1. Be4B (space group P4/nmm): DFT-r2SCAN formation energy -0.02 eV/atom; vs observed: formation enthalpy -18.8 kcal/mol, or -0.163 eV/atom (298 K)
2. triclinic LiSbClF5 (space group No. 1): r2SCAN+rVV10 volume 14.9 Å³/atom
3. chalcopyrite CuBSe2: DFT-HSE06 theoretical band gap 2.37 eV
4. (211)-oriented cubic Tc3As7 surface (space group No. 229): DFT-r2SCAN surface energy 0.77 J/m2
5. MoS2: monolayer MoS2 with 1 H added and 3 Mo removed, structure 856c11: DFT-r2SCAN energy from the start -2.35 eV
6. La5InN4 (space group Cmmm): DFT-PBE net magnetic moment 0.00 μB/atom
7. LiGa3O5 (space group Cm): DFT-r2SCAN density 5.51 g/cm³, cohesive energy 4.73 eV/atom
8. H–Si–O–Si–NH2 dimers at +0.5% strain: r2SCAN ΔSCF with a full core hole Si 2p shift of the left atom 1.19 eV, Si 2p shift of the right atom 1.34 eV